Calculated properties

[DFT-r2SCAN] Mg2SiO4 (space group Imma): E_f = -2.9 eV atom⁻¹; vs measured: Mg2SiO4 (orthorhombic, Pnma): formation enthalpy -2172 kJ/mol (298 K)
[DFT-r2SCAN] Ba₂NiTaO₆ (space group Fm3̄m, no. 225): E_f = -2.7 eV atom⁻¹